{"formula": "bilayer with mercuric iodide on top of Mo0.75W0.25S2", "xc": "r2SCAN+rVV10", "binding energy [meV/Å²]": 11.49, "spacing [Å]": 3.53, "interface dipole [eV]": -0.021}
{"formula": "bilayer with Mo0.5W0.5Te2 on top of bismuth oxyiodide", "xc": "r2SCAN+rVV10", "remark": "unreliable, as it has next to no gap", "binding energy [meV/Å²]": 13.89, "spacing [Å]": 3.853}
{"formula": "bilayer with tin monosulfide on top of Bi2Te2S", "xc": "r2SCAN+rVV10", "binding energy [meV/Å²]": 17.87, "spacing [Å]": 3.408, "interface dipole [eV]": -0.061}
{"formula": "WSi2N4 on SnSe", "xc": "r2SCAN+rVV10", "binding energy [meV/Å²]": 19.08, "spacing [Å]": 3.411, "interface dipole [eV]": -0.218}